Formula	Space group	Functional	Remark	Heat of formation [eV/atom]
rhombohedral Pb3NbPO8	R3m, #160	r²SCAN	doubtful: it includes the strain energy of another functional's geometry	-2.05
tetragonal Pb4SnS3Te2	I4mm, #107	PBE	-	-0.43